{"compound": "hcp V", "space_group": "P63/mmc", "system": "(11-23) surface", "experiment": "V (bcc, Im-3m): mean surface energy = 2.5 J/m²", "method": "r²SCAN", "remark": "perhaps lowered by a distortion", "γ_surf [J m⁻²]": 1.69}
{"compound": "half-Heusler SnPtTh", "method": "strained cells' stresses (r2SCAN)", "P-wave modulus (AMSET input) [GPa]": 178}
{"compound": "infinite-layer CuSrO2", "method": "r2SCAN+U", "remark": "without scattering by spins", "κph,a (300 K, r2SCAN+U BTE) [W m⁻¹ K⁻¹]": 12.04, "r2SCAN+U phonon thermal conductivity in the b direction at 300 K from the Boltzmann transport equation [W m⁻¹ K⁻¹]": 12.04, "lattice thermal conductivity along the c axis at 300 K (BTE, r2SCAN+U) [W m⁻¹ K⁻¹]": 6.35, "lattice thermal conductivity along the most conductive direction at 300 K (BTE, r2SCAN+U) [W m⁻¹ K⁻¹]": 12.04, "average lattice thermal conductivity of the isotopically pure crystal at 300 K (BTE, r2SCAN+U) [W m⁻¹ K⁻¹]": 10.25}
{"compound": "hexagonal Y2O2S", "space_group": "P-3m1", "method": "AMSET without the carriers' screening of phonons (r2SCAN's bands fitted to HSE06's, with spin-orbit coupling)", "hole mobility at 600 K (AMSET) [cm² V⁻¹ s⁻¹]": 4, "peak thermoelectric power factor (PF) for holes calculated with AMSET at 600 K [μW/(cm K²)]": 5.4, "AMSET-predicted Seebeck coefficient α at nh = 10¹⁹ cm⁻³ and T = 600 K [μV/K]": 449, "peak p-type ZT at 600 K with an assumed lattice thermal conductivity": 0.25, "AMSET hole mobility along the second-best axis at 600 K [cm² V⁻¹ s⁻¹]": 6, "1/τ_POP (holes, pure crystal, 600 K) [per ps]": 326.7}
{"compound": "claudetite II (As2O3)", "space_group": "P21/c", "experiment": "band gap = 4.0 eV (monoclinic)", "method": "DD-r2SCANH with spin-orbit coupling", "theoretical band gap [eV]": 5.54}
{"compound": "Co3Al2B2", "space_group": "Cmmm", "method": "r2SCAN, for the best-conducting or the mean polarisation", "remark": "above a zero of ε1 at 1.38 eV that is too damped to count", "ħω_p of the lowest plasmon (most conductive polarisation or polarisation average) [eV]": 21.91}
{"compound": "ZnCa6Li2", "space_group": "Fmmm", "method": "r²SCAN", "volume [Å³ per atom]": 33.5}
{"compound": "Sr5Bi2O2", "space_group": "P4/mmm", "method": "r2SCAN's bands fitted to HSE06's (with spin-orbit coupling)", "input bandgap (HSE06+SOC) [eV]": 0.63}
{"compound": "wolframite-type ScTaO4", "space_group": "P2/c", "method": "r2SCAN+rVV10", "calculated density [g cm⁻³]": 6.95, "signed distance to the hull of all other phases (positive above) [meV atom⁻¹]": -74, "E_coh [eV atom⁻¹]": 7.52}
{"compound": "Bi16Te3", "space_group": "R-3m", "method": "r2SCAN+rVV10", "bulk modulus B0 [GPa]": 36}
{"compound": "Ga2Pd2Mg7", "space_group": "C2/m", "method": "r²SCAN", "total magnetic moment per atom [μB/atom]": 0.00}
{"compound": "Fe3Co2", "space_group": "R-3m", "method": "r²SCAN", "calculated density [g cm⁻³]": 8.29, "signed distance to the hull of all other phases (positive above) [meV atom⁻¹]": 34, "E_coh [eV atom⁻¹]": 4.84, "Fermi-level density of states [per eV per atom]": 0.42}
{"compound": "MgHgSeS", "space_group": "P3m1", "method": "r²SCAN", "calculated density [g cm⁻³]": 5.36, "signed distance to the hull of all other phases (positive above) [meV atom⁻¹]": 77, "E_coh [eV atom⁻¹]": 2.81}
{"compound": "RhMgP", "space_group": "P21/c", "system": "gap: HSE06", "method": "Meep, on r2SCAN+rVV10", "best focus (BF) difference between two pitches on the photomask [nm]": 6.2, "dense-line contrast of the mask [%]": 96.7}
{"compound": "La2MgGeO6", "space_group": "P21/c", "method": "HSE", "theoretical band gap [eV]": 5.92}
{"compound": "LiAg3O2", "space_group": "Ibam", "method": "evGW0 from r2SCAN", "evGW0 direct band gap [eV]": 1.95}
{"compound": "CsNO3", "space_group": "Pmmn", "method": "HSE", "theoretical lowest direct bandgap [eV]": 5.23, "bandgap calculated with spin–orbit coupling (SOC) [eV]": 5.23}
{"compound": "Ni13Mg2Ca3", "space_group": "R-3m", "system": "(0001) face", "method": "r2SCAN+rVV10", "γ_surf [J m⁻²]": 1.66}
{"compound": "Ir4Ca3Ge4", "space_group": "I-43m", "system": "(111) face", "method": "r²SCAN", "γ_surf [J m⁻²]": 1.41}
{"compound": "double perovskite NbHoBa2O6", "method": "r2SCAN0", "remark": "4f levels left out", "theoretical band gap [eV]": 5.67}
{"compound": "TiLi2SiO5", "space_group": "P4/nmm", "method": "AMSET without the carriers' screening of phonons (r2SCAN's bands fitted to HSE06's, with spin-orbit coupling)", "hole mobility at 300 K (AMSET) [cm² V⁻¹ s⁻¹]": 3, "peak thermoelectric power factor (PF) for holes calculated with AMSET at 300 K [μW/(cm K²)]": 0.7, "AMSET-predicted Seebeck coefficient α at nh = 10¹⁹ cm⁻³ and T = 300 K [μV/K]": 302, "peak p-type ZT at 300 K with an assumed lattice thermal conductivity": 0.02, "AMSET hole mobility along the second-best axis at 300 K [cm² V⁻¹ s⁻¹]": 3, "1/τ_POP (holes, pure crystal, 300 K) [per ps]": 414.6}
{"compound": "LaGeSb", "space_group": "Cmcm", "method": "rev-vdW-DF2", "E_f [eV atom⁻¹]": -0.85}
{"compound": "monoclinic TaInO4", "method": "r²SCAN", "maximum directional lattice thermal conductivity at 300 K from the Boltzmann transport equation with r2SCAN [W m⁻¹ K⁻¹]": 16.04, "κL(isotopically pure)/κL(natural) − 1 (r2SCAN, 300 K) [%]": 0.08}
{"compound": "MnCrSi2", "space_group": "P21", "method": "PBEsol, at 300 K with vibrations", "PBEsol volume at 300 K including vibrational effects [Å³ per atom]": 11.59}
{"compound": "AlZnTi2", "space_group": "P4/mmm", "method": "r²SCAN", "remark": "the magnetic order is undecided", "largest local moment [μ_B]": 0.79, "spontaneous magnetization [T]": 0.36, "spin polarization ratio at the Fermi energy (absolute value) [%]": 30, "energy advantage of parallel spin alignment over the best alternative arrangement [meV per magnetic atom]": 4}
{"compound": "In3ZrMg2", "space_group": "Cmmm", "system": "(010) face", "method": "r²SCAN", "γ_surf [J m⁻²]": 0.82}
{"compound": "Tm2In3", "space_group": "P4/m", "system": "(121) surface", "method": "r²SCAN", "work function [eV]": 3.87}
{"compound": "V3O10As", "space_group": "P-4m2", "method": "Meep, on r2SCAN+U with the gap of HSE06", "extinction ratio of the wire-grid polariser at a wavelength of 365 nm [dB]": 0.9, "wire-grid transmission for the passed polarisation at 365 nm [%]": 95}
{"compound": "PrNHCl", "space_group": "Pnma", "system": "(001) surface", "method": "r2SCAN+rVV10", "remark": "4f levels left out", "VBM depth below vacuum [eV]": 4.62}
{"compound": "RuGaO4", "space_group": "P21/c", "method": "r²SCAN", "E_f [eV atom⁻¹]": -1.47}
{"compound": "SnZnLi2Te4", "space_group": "I-42m", "system": "(101) face", "method": "r²SCAN", "γ_surf [J m⁻²]": 0.33}
{"compound": "ZrOTe", "space_group": "P4/nmm", "system": "temperature: 300", "method": "Boltzmann equation in the hybrid HSE06+D3", "direction-averaged lattice thermal conductivity κ_lat at 300 K from the HSE06 phonon BTE [W m⁻¹ K⁻¹]": 11.32, "lattice thermal conductivity along the least conductive direction at 300 K (BTE, HSE06) [W m⁻¹ K⁻¹]": 2.81, "ratio of largest to smallest principal lattice thermal conductivity at 300 K from the phonon Boltzmann equation at the HSE06 level": 5.54, "mode-averaged relative phonon linewidth ⟨Γ/ω⟩ (HSE06 + BTE, 300 K) [%]": 1.27, "off-diagonal share of the lattice thermal conductivity at 300 K in an HSE06 BTE calculation [%]": 0.93}